crystal  space group  system  theory  remark  result
titanium dioxide (TiO2)  Fd-3m  +2.25% biaxial strain in the (001) plane  DFT (PBE)  -  strain energy Es 4.691 meV per atom; mean biaxial stress (tension positive) 1.364 GPa
gallium antimonide (GaSb)  -  +1.5% uniaxial strain along [111]  DFT (PBEsol)  -  strain energy Es 1.668 meV per atom; σ_uniaxial (tensile > 0) 1.361 GPa
zinc-blende CdS  F-43m  +1.5% uniaxial strain along [001]  DFT (PBEsol)  -  strain energy Es 0.403 meV per atom; σ_uniaxial (tensile > 0) 0.434 GPa
ordered Sn0.25Si0.75  Fmm2  +5.4% shear strain between [100] and [001]  DFT (PBE)  -  strain energy Es 8.768 meV per atom; shear stress 2.052 GPa
Li2TaNbO6  C2  -2% uniaxial strain along [010]  DFT (PBEsol)  -  strain energy Es 2.647 meV per atom; σ_uniaxial (tensile > 0) -3.152 GPa
ordered Ge1.5Si1.5N4  C2  -3% biaxial strain in the (001) plane  MACE-MPA-0 (machine-learned potential)  -  strain energy Es 28.75 meV per atom; mean biaxial stress (tension positive) -14.91 GPa
V3Pb  P63/mmc  +0.5% biaxial strain in the (0001) plane  PET-OMat-S (machine-learned potential)  -  strain energy Es 0.470 meV per atom; mean biaxial stress (tension positive) 0.893 GPa
Hf3TaTi2N6  C2/m  -4.5% biaxial strain in the (001) plane  r2SCAN meta-GGA  doubtful  strain energy Es 89.64 meV per atom
hexagonal La2O3  P-3m1  +1.5% biaxial strain in the (10-10) plane  r²SCAN+D4  -  strain energy Es 2.355 meV per atom; mean biaxial stress (tension positive) 1.709 GPa
ordered In0.5Ga1.5O3  Cm  +1% biaxial strain in the (010) plane  DFT (PBEsol)  -  strain energy Es 1.254 meV per atom; mean biaxial stress (tension positive) 2.076 GPa
wurtzite MgO  P63mc  +0.75% biaxial strain in the (0001) plane  DFT (PBE)  -  strain energy Es 0.702 meV per atom; mean biaxial stress (tension positive) 1.141 GPa
zinc-blende ZnS  -  -3.6% biaxial strain in the (001) plane  DFT (PBEsol)  -  strain energy Es 16.22 meV per atom; mean biaxial stress (tension positive) -3.745 GPa